Simulation summary

P substituting for Ni at the Σ3 (112)[1-10] symmetric tilt grain boundary in NiAl with the CsCl structure, solute at its minimum-energy site, area per solute 0.80 nm² | r2SCAN | shortest P-Ni distance from the solute 2.13 Å | shortest P-Al distance from the solute 2.37 Å | Voronoi volume of the P solute 12.5 Å³